| Formula | Symmetry | Case | Theory | Remark | Result | lab value |
|---|---|---|---|---|---|---|
| Cr3C2 | Cmcm | - | HSE06 | - | calculated band gap 0.00 eV | Cr3C2 (Pnma): band gap 0 eV (metallic, no gap) |
| Al₆As₇BiIn₂ | #156 | - | r2SCAN | - | atomic volume 25.2 Å3/atom | - |
| ordered Si₀.₅Ge₀.₅ | #119 | - | r2SCAN | - | formation energy from the elements 0.45 eV per atom | - |
| SSnSr₃ | #221 | - | PET-OMat-S (machine-learned potential) | - | polycrystalline longitudinal sound velocity 3.794 km/s; polycrystalline transverse sound velocity 2.276 km/s; θD from the mean sound velocity 226.4 K | - |
| AgBi₄Pd₃Sr₂ | #115 | - | PBEsol | - | atomic volume 25.5 Å3/atom | - |
| Cr₂PdTe₆ | #162 | - | WC | - | net magnetization 0.56 μ_B/atom | - |
| CoW₅ | #65 | -2.25% uniaxial strain along [100] | r2SCAN | - | density of states within about 0.2 eV of the Fermi energy 0.513 states/eV per atom; spin polarization around the Fermi energy 6.50 %; largest single-site spin moment (m_max) 1.759 μ_B | - |
| AgZrP2 | P4/nmm | - | HSE06 | - | calculated band gap 0.00 eV | - |
| MoPtSe₄ | #12 | - | r2SCAN+rVV10 | - | density of states within about 0.2 eV of the Fermi energy 0.508 states/eV per atom; G_VRH 27.00 GPa; Hill-averaged Young's modulus 68.16 GPa; polycrystalline Poisson's ratio ν (Hill average) 0.262 | - |
| BiCoGaInLa | #1 | - | r2SCAN | - | atomic volume 24.6 Å3/atom | - |
| Mo₈Ni | #139 | - | MACE-MPA-0 (machine-learned potential) | - | elastic stiffness coefficient c44 79.59 GPa; polycrystalline Poisson's ratio ν (Hill average) 0.365; polycrystalline longitudinal sound velocity 6.027 km/s; polycrystalline transverse sound velocity 2.779 km/s; θD from the mean sound velocity 376.1 K | - |
| Ag₂Fe₆PdPt | #99 | - | r2SCAN | - | formation energy from the elements 0.07 eV per atom | - |
| MoS₂Se₂Ta | - | atomically thin sheet | WC | - | density of states within about 0.2 eV of the Fermi energy 0.527 states/eV per atom | - |
| Ba₂O₆SrW | #12 | +1.5% biaxial strain in the (010) plane | HSE06 | - | a-axis lattice constant 10.58 Å; cell parameter along the b axis 5.960 Å; c 6.222 Å; crystallographic density Dx 6.623 g/cc; average nearest-neighbor distance 2.141 Å; min. O–1NN distance 1.928 Å | - |
| Ca₃MoO₆ | #12 | - | HSE06 | - | conduction-band effective mass 1.16 m0 | - |
| TiVS3Se | Pm | - | r2SCAN+rVV10 | - | net magnetization 0.18 μ_B/atom | - |
| C14 Laves phase Cr₂Ti | - | -3% biaxial strain in the (0001) plane | HSE06 | - | density of states within about 0.4 eV of the Fermi energy 0.465 states/eV per atom; E(ε) − E(0) 26.71 meV atom⁻¹; direction-averaged in-plane stress σip (positive for tension) -10.82 GPa | - |
| ordered Sn₀.₃₇₅Ge₀.₃₁₂₅Si₀.₃₁₂₅ | #156 | - | TPSS | doubtful: it includes the strain energy of another functional's geometry | formation energy from the elements 0.12 eV per atom | - |
| CrOsTa₂ | #123 | - | r2SCAN | - | crystallographic density Dx 16.43 g/cc; average nearest-neighbor distance 2.688 Å; a-axis lattice constant 3.118 Å; c 6.282 Å; Os-site bond length averaged over the 8 nearest neighbours 2.746 Å | - |
| Cu4Sn2Te5S | Cm | - | MACE-MPA-0 (machine-learned potential) | - | formation energy from the elements -0.12 eV per atom | - |
| ordered Sc₀.₂₅Al₀.₇₅N | #160 | - | PET-OMat-S (machine-learned potential) | - | incompressibility 170 GPa | - |
| Al₂Fe₉Zn | #164 | - | r2SCAN | - | net magnetization 1.85 μ_B/atom | - |
| AgAl₂LiSe₄ | #82 | on the lattice of LiAgGa2Se4 | HISS | - | incompressibility 48 GPa | - |
| In₂MgN₄Zr | #25 | - | LDA | - | calculated lowest direct bandgap 0.687 eV | - |
| tetragonal Bi₄O₁₂Ti₃ | - | - | LAK | - | energy at which optical absorption first reaches 10 per micrometre 3.714 eV; R(589 nm) 21.07 %; refractive index at 589 nm 2.697; absorption index k at 589 nm 0.000; refractive index at 193 nm 2.600; absorption index k at 193 nm 1.886 | Bi4O12Ti3 (phase not stated): refractive index 2.59 (single crystal) |
| BiPbTe₃ | #11 | - | LDA | doubtful: it includes the strain energy of another functional's geometry | formation energy from the elements -0.18 eV per atom | - |
| Te₄Ti₅ | #87 | -1% uniaxial strain along [110] | r2SCAN | - | E(ε) − E(0) 0.702 meV atom⁻¹; uniaxial stress σ (positive in tension) -1.031 GPa | - |
| HgZn4SSe4 | R3m | - | PET-MAD-S 1.6 (machine-learned potential) | - | elastic stiffness coefficient c44 22.97 GPa; polycrystalline Poisson's ratio ν (Hill average) 0.308; polycrystalline longitudinal sound velocity 4.037 km/s; polycrystalline transverse sound velocity 2.127 km/s; θD from the mean sound velocity 247.7 K | - |
| CoRuSi₂Zr₂ | #12 | - | PET-OMat-S (machine-learned potential) | - | formation energy from the elements -0.84 eV per atom | - |
| BaCaClP | #160 | - | r2SCAN | - | G_VRH 16.18 GPa; Hill-averaged Young's modulus 41.74 GPa; elastic stiffness coefficient c11 60.21 GPa; elastic stiffness coefficient c12 24.36 GPa; elastic stiffness coefficient c13 20.77 GPa | - |
| Mg₂Pt₃Sc₂ | #166 | - | RPA@r2SCAN | - | formation energy from the elements -1.01 eV per atom | - |
| zeta-Fe2N-type CV₂ | - | at 10 GPa | r2SCAN | - | longest V–neighbour distance in the first coordination sphere 2.014 Å; ΔV/V0 -3.525 % | - |